r²SCAN+rVV10 gives K₃DyBi₂Se₆ (C2/m, #12) a number of 4p electrons per selenium atom in filled states of 4.9 and a centroid of the occupied Se 4p PDOS (E_VBM = 0) of -1.55 eV. DFT (r2SCAN) predicts that LaCe3Pr2N6 (C2/m) has a number of 4f electrons per cerium atom in filled states of 1.0, a cerium 4f band centre (filled states only, Fermi level at zero) of -1.13 eV, a number of 5d electrons per praseodymium atom in filled states of 1.6, a praseodymium 5d band centre (filled states only, Fermi level at zero) of -2.52 eV, a number of 2p electrons per nitrogen atom in filled states of 4.0 and a nitrogen 2p band centre (filled states only, Fermi level at zero) of -2.66 eV. r²SCAN+U predicts that K₃Np₂O₇ (P1̄, #2) has a number of 3p electrons per potassium atom in filled states of 6.0, a centroid of the occupied K 3p PDOS (E_VBM = 0) of -12.95 eV, a number of 6d electrons per neptunium atom in filled states of 1.6, a centroid of the occupied Np 6d PDOS (E_VBM = 0) of -3.92 eV, a number of 5f electrons per neptunium atom in filled states of 3.6 and a centroid of the occupied Np 5f PDOS (E_VBM = 0) of -2.02 eV. r²SCAN+U predicts that Sr₃BiMnO₆ (P2₁/c, #14) has a number of 6s electrons per bismuth atom in filled states of 1.6, a centroid of the occupied Bi 6s PDOS (E_VBM = 0) of -9.27 eV, a number of 6p electrons per bismuth atom in filled states of 1.6, a centroid of the occupied Bi 6p PDOS (E_VBM = 0) of -3.98 eV, a number of 3d electrons per manganese atom in filled states of 4.9 and a centroid of the occupied Mn 3d PDOS (E_VBM = 0) of -3.64 eV. DFT (r2SCAN) gives MoMnPd4 (P4/mmm) a number of 4d electrons per molybdenum atom in filled states of 5.1, a molybdenum 4d band centre (filled states only, Fermi level at zero) of -2.73 eV, a number of 3d electrons per manganese atom in filled states of 5.4, a manganese 3d band centre (filled states only, Fermi level at zero) of -3.31 eV, a number of 4d electrons per palladium atom in filled states of 9.3 and a palladium 4d band centre (filled states only, Fermi level at zero) of -3.11 eV. DFT (r2SCAN) predicts that La₂ScSn (P4/mmm, #123) has a number of 5s electrons per tin atom in filled states of 1.4, a tin 5s band centre (filled states only, Fermi level at zero) of -7.24 eV, a number of 5p electrons per tin atom in filled states of 3.0 and a tin 5p band centre (filled states only, Fermi level at zero) of -2.01 eV. r²SCAN+U predicts that LaCrRuO₆ (P1̄, #2) has a number of 4d electrons per ruthenium atom in filled states of 5.5, a centroid of the occupied Ru 4d PDOS (E_VBM = 0) of -4.26 eV, a number of 2p electrons per oxygen atom in filled states of 4.8 and a centroid of the occupied O 2p PDOS (E_VBM = 0) of -3.24 eV. DFT (r2SCAN) gives WCo₂Ni₆ (C2/m, #12) a number of 5d electrons per tungsten atom in filled states of 5.1, a tungsten 5d band centre (filled states only, Fermi level at zero) of -3.78 eV, a number of 3d electrons per cobalt atom in filled states of 7.8, a cobalt 3d band centre (filled states only, Fermi level at zero) of -2.54 eV, a number of 3d electrons per nickel atom in filled states of 8.8 and a nickel 3d band centre (filled states only, Fermi level at zero) of -2.26 eV. r²SCAN+rVV10 predicts that C30H16N4 (P-1) has a number of 2p electrons per carbon atom in filled states of 2.8, a centroid of the occupied C 2p PDOS (E_VBM = 0) of -5.21 eV, a number of 1s electrons per hydrogen atom in filled states of 0.7, a centroid of the occupied H 1s PDOS (E_VBM = 0) of -6.09 eV, a number of 2p electrons per nitrogen atom in filled states of 3.5 and a centroid of the occupied N 2p PDOS (E_VBM = 0) of -3.94 eV. DFT (r2SCAN) predicts that SrHg₂In₂ (I4/mmm, #139) has a number of 5d electrons per mercury atom in filled states of 9.9, a mercury 5d band centre (filled states only, Fermi level at zero) of -7.80 eV, a number of 5s electrons per indium atom in filled states of 1.4, an indium 5s band centre (filled states only, Fermi level at zero) of -5.35 eV, a number of 5p electrons per indium atom in filled states of 2.6 and an indium 5p band centre (filled states only, Fermi level at zero) of -2.90 eV. DFT (r2SCAN) predicts that Hf₆InN (R3̄, #148) has a number of 5d electrons per hafnium atom in filled states of 2.9, a hafnium 5d band centre (filled states only, Fermi level at zero) of -1.75 eV, a number of 5s electrons per indium atom in filled states of 1.1, an indium 5s band centre (filled states only, Fermi level at zero) of -6.45 eV, a number of 5p electrons per indium atom in filled states of 2.6 and an indium 5p band centre (filled states only, Fermi level at zero) of -2.54 eV. DFT (r2SCAN) gives BaFeN2 (C2/c) a number of 5p electrons per barium atom in filled states of 6.0, a barium 5p band centre (filled states only, Fermi level at zero) of -13.29 eV, a number of 3d electrons per iron atom in filled states of 6.2, an iron 3d band centre (filled states only, Fermi level at zero) of -3.90 eV, a number of 2p electrons per nitrogen atom in filled states of 4.2 and a nitrogen 2p band centre (filled states only, Fermi level at zero) of -3.68 eV. DFT (r2SCAN) gives Ta₂BSb (P6₃/mmc, #194) a number of 5d electrons per tantalum atom in filled states of 4.0, a tantalum 5d band centre (filled states only, Fermi level at zero) of -3.07 eV, a number of 2p electrons per boron atom in filled states of 2.6, a boron 2p band centre (filled states only, Fermi level at zero) of -3.40 eV, a number of 5s electrons per antimony atom in filled states of 1.5 and an antimony 5s band centre (filled states only, Fermi level at zero) of -10.22 eV. r²SCAN+U gives NaCaUCl6 (P-31c) a number of 6d electrons per uranium atom in filled states of 1.6, a number of 5f electrons per uranium atom in filled states of 3.2, a centroid of the occupied U 5f PDOS (E_VBM = 0) of -0.07 eV, a number of 3p electrons per chlorine atom in filled states of 5.6 and a centroid of the occupied Cl 3p PDOS (E_VBM = 0) of -4.09 eV. DFT (r2SCAN) predicts that Y2Ta4Ga3N3 (C2/c) has a number of 4d electrons per yttrium atom in filled states of 2.0, an yttrium 4d band centre (filled states only, Fermi level at zero) of -3.02 eV, a number of 5d electrons per tantalum atom in filled states of 3.6, a tantalum 5d band centre (filled states only, Fermi level at zero) of -3.40 eV, a number of 4s electrons per gallium atom in filled states of 1.0 and a gallium 4s band centre (filled states only, Fermi level at zero) of -7.24 eV. DFT (r2SCAN) predicts that TaTc (Pm3̄m, #221) has a number of 5d electrons per tantalum atom in filled states of 3.8, a tantalum 5d band centre (filled states only, Fermi level at zero) of -3.05 eV, a number of 4d electrons per technetium atom in filled states of 6.2 and a technetium 4d band centre (filled states only, Fermi level at zero) of -2.79 eV. DFT (r2SCAN) predicts that ScV₄Mn₅ (P4/mmm, #123) has a number of 3d electrons per scandium atom in filled states of 2.0, a scandium 3d band centre (filled states only, Fermi level at zero) of -1.37 eV, a number of 3d electrons per vanadium atom in filled states of 3.9, a vanadium 3d band centre (filled states only, Fermi level at zero) of -1.78 eV, a number of 3d electrons per manganese atom in filled states of 5.7 and a manganese 3d band centre (filled states only, Fermi level at zero) of -2.51 eV. DFT (r2SCAN) predicts that SrLaZn3 (Cmcm) has a number of 5d electrons per lanthanum atom in filled states of 2.6, a lanthanum 5d band centre (filled states only, Fermi level at zero) of -1.29 eV, a number of 4f electrons per lanthanum atom in filled states of 0.1, a lanthanum 4f band centre (filled states only, Fermi level at zero) of -0.81 eV, a number of 3d electrons per zinc atom in filled states of 10 and a zinc 3d band centre (filled states only, Fermi level at zero) of -7.30 eV. r²SCAN+rVV10 predicts that FrKTe (Pnma) has a number of 3p electrons per potassium atom in filled states of 6.0, a centroid of the occupied K 3p PDOS (E_VBM = 0) of -13.64 eV, a number of 5s electrons per tellurium atom in filled states of 1.8, a centroid of the occupied Te 5s PDOS (E_VBM = 0) of -8.95 eV, a number of 5p electrons per tellurium atom in filled states of 5.3 and a centroid of the occupied Te 5p PDOS (E_VBM = 0) of -0.34 eV. r²SCAN+rVV10 gives RbAgScBr₅ (C2/c, #15) a number of 4p electrons per rubidium atom in filled states of 6.0, a centroid of the occupied Rb 4p PDOS (E_VBM = 0) of -9.68 eV, a number of 4d electrons per silver atom in filled states of 9.9, a centroid of the occupied Ag 4d PDOS (E_VBM = 0) of -2.06 eV, a number of 3d electrons per scandium atom in filled states of 1.5 and a number of 4p electrons per bromine atom in filled states of 5.5. DFT (r2SCAN) predicts that VPdAsO (P4/nmm, #129) has a number of 4p electrons per arsenic atom in filled states of 3.6, an arsenic 4p band centre (filled states only, Fermi level at zero) of -3.39 eV, a number of 2p electrons per oxygen atom in filled states of 4.9 and an oxygen 2p band centre (filled states only, Fermi level at zero) of -5.59 eV. DFT (r2SCAN) gives Zr₂VRh₅ (Pbam, #55) a number of 4d electrons per zirconium atom in filled states of 2.9, a zirconium 4d band centre (filled states only, Fermi level at zero) of -3.21 eV, a number of 3d electrons per vanadium atom in filled states of 3.7, a vanadium 3d band centre (filled states only, Fermi level at zero) of -2.58 eV, a number of 4d electrons per rhodium atom in filled states of 8.3 and a rhodium 4d band centre (filled states only, Fermi level at zero) of -2.95 eV. DFT (r2SCAN) predicts that AgBi3O4Cl2 (Amm2) has a number of 2p electrons per oxygen atom in filled states of 5.0, a centroid of the occupied O 2p PDOS (E_VBM = 0) of -2.86 eV, a number of 3p electrons per chlorine atom in filled states of 5.6 and a centroid of the occupied Cl 3p PDOS (E_VBM = 0) of -2.23 eV. r²SCAN+rVV10 gives KCeI4 (C2/m) a number of 3p electrons per potassium atom in filled states of 6.0, a centroid of the occupied K 3p PDOS (E_VBM = 0) of -13.61 eV, a number of 5d electrons per cerium atom in filled states of 1.7, a number of 4f electrons per cerium atom in filled states of 1.2, a centroid of the occupied Ce 4f PDOS (E_VBM = 0) of -0.19 eV and a number of 5p electrons per iodine atom in filled states of 5.4. DFT (r2SCAN) gives Y₂Rh₃CuSi₄ (P4̄m2, #115) a number of 4d electrons per yttrium atom in filled states of 2.1, an yttrium 4d band centre (filled states only, Fermi level at zero) of -2.66 eV, a number of 4d electrons per rhodium atom in filled states of 8.4, a rhodium 4d band centre (filled states only, Fermi level at zero) of -3.20 eV, a number of 3d electrons per copper atom in filled states of 9.7 and a copper 3d band centre (filled states only, Fermi level at zero) of -3.62 eV. DFT (r2SCAN) gives CoAl₃ (C2/m, #12) a number of 3d electrons per cobalt atom in filled states of 8.1, a cobalt 3d band centre (filled states only, Fermi level at zero) of -1.93 eV, a number of 3p electrons per aluminum atom in filled states of 2.2 and an aluminum 3p band centre (filled states only, Fermi level at zero) of -4.04 eV. DFT (r2SCAN) predicts that Y₂RhGa (P2₁/m, #11) has a number of 4d electrons per yttrium atom in filled states of 1.9, an yttrium 4d band centre (filled states only, Fermi level at zero) of -1.87 eV, a number of 4d electrons per rhodium atom in filled states of 8.4, a rhodium 4d band centre (filled states only, Fermi level at zero) of -2.38 eV, a number of 4s electrons per gallium atom in filled states of 1.2 and a gallium 4s band centre (filled states only, Fermi level at zero) of -6.46 eV. DFT (r2SCAN) predicts that Ba₂PdAg₃Sn₄ (P4̄m2, #115) has a number of 5s electrons per tin atom in filled states of 1.6, a tin 5s band centre (filled states only, Fermi level at zero) of -7.23 eV, a number of 5p electrons per tin atom in filled states of 3.2 and a tin 5p band centre (filled states only, Fermi level at zero) of -2.35 eV. DFT (r2SCAN) predicts that Zr₃Cu₂In₃ (P6̄2m, #189) has a number of 5p electrons per indium atom in filled states of 2.3 and an indium 5p band centre (filled states only, Fermi level at zero) of -2.69 eV. DFT (r2SCAN) predicts that RuGe (Pnma, #62) has a number of 4d electrons per ruthenium atom in filled states of 7.4, a ruthenium 4d band centre (filled states only, Fermi level at zero) of -2.37 eV, a number of 4s electrons per germanium atom in filled states of 1.3, a germanium 4s band centre (filled states only, Fermi level at zero) of -9.02 eV, a number of 4p electrons per germanium atom in filled states of 2.6 and a germanium 4p band centre (filled states only, Fermi level at zero) of -3.71 eV. DFT (r2SCAN) gives Na₅Ga₃F₁₄ (P2₁/c, #14) a number of 4s electrons per gallium atom in filled states of 0.4, a centroid of the occupied Ga 4s PDOS (E_VBM = 0) of -5.08 eV, a number of 4p electrons per gallium atom in filled states of 0.6, a centroid of the occupied Ga 4p PDOS (E_VBM = 0) of -3.02 eV, a number of 2p electrons per fluorine atom in filled states of 5.7 and a centroid of the occupied F 2p PDOS (E_VBM = 0) of -1.45 eV. DFT (r2SCAN) gives Ta2CoNi6 (C2/m) a number of 5d electrons per tantalum atom in filled states of 4.1, a tantalum 5d band centre (filled states only, Fermi level at zero) of -3.38 eV, a number of 3d electrons per cobalt atom in filled states of 7.9, a cobalt 3d band centre (filled states only, Fermi level at zero) of -2.21 eV, a number of 3d electrons per nickel atom in filled states of 8.8 and a nickel 3d band centre (filled states only, Fermi level at zero) of -2.12 eV.